Calculated properties

compound  case  method  remark  Al 2p3/2 relative binding energy (substrate line set to zero) [eV]
amorphous Al$_{2}$O$_{3}$ surface with OH at an areal density of 7.2 nm⁻²  surface Al atom (bonded to 5 O, and to N of the adsorbate; 1.9 Å below the adsorbate-free surface's top heavy atom) beside intact adsorbed imidazole, 0.90 nm⁻² coverage  HSE06 ΔSCF on r2SCAN+rVV10 geometries  one small patch, and a learned potential made the glass; the surface is metastable, as it has a lower form  0.47
bare RuAl(110)  surface Al atom (bonded to 6 Ru and 4 Al, and to Cl of the adsorbate; 0.1 Å below the adsorbate-free surface's top heavy atom; one of 3 alike) beside reacted Si2Cl6 (split into Cl3Si2 (on Ru) and 3 × Cl (on Al and Ru)), coverage 1.00 per nm²  PBEsol ΔSCF on r2SCAN+rVV10 geometries  its lab check passed, but had no case like this; other products may be lower  0.60